First-principles data

We ran DFT (r2SCAN) on orthorhombic MoTi2C3 (Pnma) and found that its shear modulus is 211 GPa, its Young's modulus is 507 GPa, its Poisson ratio is 0.20, its density is 6.21 g/cm³, its hydrostatic bulk modulus is 285 GPa and its universal anisotropy index is 0.05.

We ran DFT (r2SCAN) on monoclinic MnCa5S6 (C2/m) and found that its shear modulus is 42.0 GPa, its Young's modulus is 104 GPa, its Poisson ratio is 0.23, its density is 2.80 g/cm³, its hydrostatic bulk modulus is 64.3 GPa and its universal anisotropy index is 0.13.

We ran r²SCAN+rVV10 on monoclinic CuSrSbTe3 (P21/m) and found that its shear modulus is 20.7 GPa, its Young's modulus is 52.7 GPa, its Poisson ratio is 0.27, its density is 5.95 g/cm³, its hydrostatic bulk modulus is 37.7 GPa and its universal anisotropy index is 0.85.

We ran r²SCAN+rVV10 on tetragonal MnSrC (P4/nmm) and found that its shear modulus is 35.2 GPa, its Young's modulus is 90.3 GPa, its Poisson ratio is 0.28, its density is 4.70 g/cm³, its hydrostatic bulk modulus is 65.5 GPa and its universal anisotropy index is 5.4.

When monoclinic Ga2BaO4 (Cc) is calculated with DFT (r2SCAN), the shear modulus is 18.2 GPa, the Young's modulus is 47.8 GPa, the Poisson ratio is 0.32, the density is 4.97 g/cm³, the hydrostatic bulk modulus is 29.9 GPa and the universal anisotropy index is 8.4.

When Dy2O2(SO4) (C2/c) is calculated with DFT (r2SCAN), the shear modulus is 55.0 GPa, the Young's modulus is 146 GPa, the Poisson ratio is 0.32, the density is 7.16 g/cm³, the hydrostatic bulk modulus is 137 GPa and the universal anisotropy index is 0.61.

We ran r²SCAN+rVV10 on triclinic C3H6LiO7P (P-1) and found that its shear modulus is 12.1 GPa, its Young's modulus is 30.1 GPa, its Poisson ratio is 0.24, its density is 1.93 g/cm³, its hydrostatic bulk modulus is 16.6 GPa and its universal anisotropy index is 1.6.

When monoclinic CuCoP2O8 (P21/m) is calculated with r²SCAN+U, the shear modulus is 35.9 GPa, the Young's modulus is 87.9 GPa, the Poisson ratio is 0.22, the density is 3.64 g/cm³, the hydrostatic bulk modulus is 43.8 GPa and the universal anisotropy index is 5.2.

When Cr5SiB2 (I4/mcm) is calculated with DFT (r2SCAN), the shear modulus is 160 GPa, the Young's modulus is 363 GPa, the Poisson ratio is 0.13, the density is 6.15 g/cm³, the hydrostatic bulk modulus is 164 GPa and the universal anisotropy index is 0.03.

When monoclinic C13H16BNO2 (C2/c) is calculated with r²SCAN+rVV10, the shear modulus is 3.4 GPa, the Young's modulus is 8.9 GPa, the Poisson ratio is 0.32, the density is 1.23 g/cm³, the hydrostatic bulk modulus is 7.7 GPa and the universal anisotropy index is 3.7.

When triclinic Al3Ga7 (P-1) is calculated with DFT (r2SCAN), the shear modulus is 18.5 GPa, the Young's modulus is 50.6 GPa, the Poisson ratio is 0.37, the density is 5.33 g/cm³, the hydrostatic bulk modulus is 63.0 GPa and the universal anisotropy index is 1.0.

We ran DFT (r2SCAN) on ScSe2 (C2/m) and found that its shear modulus is 30.3 GPa, its Young's modulus is 79.1 GPa, its Poisson ratio is 0.31, its density is 4.85 g/cm³, its hydrostatic bulk modulus is 66.2 GPa and its universal anisotropy index is 1.3.